DFT results

Within ωB97M-V/SMD//B3LYP-D4 with no outer waters, [Cu(C6H5O2)(OH)]- in aqueous media (linear, singlet, ligand bound by 1 phenolic O, protonated at phenolic O; ligand, in any protonation state: catecholate) is found to have an intrinsic atomic orbital charge on Cu of 0.67 e, an intrinsic atomic orbital charge on the catecholate ligand of -0.85 e, an intrinsic atomic orbital charge on the hydroxide ligand of -0.82 e and an intrinsic atomic orbital charge on the most positive H of 0.403 e.
the neutral complex [Cu(H3SiO4)(OH)(H2O)3] in water (square pyramidal, doublet, ligand bound by 1 O, protonated at O ×3; ligand, in any protonation state: silicate) was studied in ωB97M-V/SMD//B3LYP-D4 with no outer waters, where its intrinsic atomic orbital charge on Cu equals 1.41 e, its intrinsic atomic orbital charge on the H3SiO4 ligand equals -0.89 e, its mean intrinsic atomic orbital charge per water ligand equals 0.05 e, its intrinsic atomic orbital charge on the hydroxide ligand equals -0.67 e, its intrinsic atomic orbital charge on the most positive H equals 0.436 e and its spin population on Cu equals 0.73.
Within ωB97M-V/SMD//B3LYP-D4 with no outer waters, [Cu(C2H3N3)2]+ in water (linear, singlet, ligand bound by 2 ring N, protonated at ring N ×2; ligand, in any protonation state: 1,2,4-triazole) is found to have an intrinsic atomic orbital charge on Cu of 0.70 e, a mean intrinsic atomic orbital charge per 1,2,4-triazole ligand of 0.15 e and an intrinsic atomic orbital charge on the most positive H of 0.391 e.
the neutral complex [Cu(NO2)(H2O)3] in water (roughly tetrahedral, singlet, ligand bound by 1 N; ligand, in any protonation state: nitrite) was studied in ωB97M-V/SMD//B3LYP-D4 with no outer waters, where its intrinsic atomic orbital charge on Cu equals 0.73 e, its intrinsic atomic orbital charge on the NO2 ligand equals -0.83 e, its mean intrinsic atomic orbital charge per water ligand equals 0.03 e and its intrinsic atomic orbital charge on the most positive H equals 0.433 e.
Within ωB97M-V/SMD//B3LYP-D4 with no outer waters, [Cu(SO4)2]³⁻(aq) (linear, singlet, ligand bound by 2 sulfuryl O; ligand, in any protonation state: sulfate) is found to have an intrinsic atomic orbital charge on Cu of 0.69 e and a mean intrinsic atomic orbital charge per SO4 ligand of -1.84 e.